DFT results

MgHg3ZnTe5(11-20) surface [R3m, #160], 9.1 Å thick by r²SCAN+D3(BJ) => electron affinity χ 3.98 eV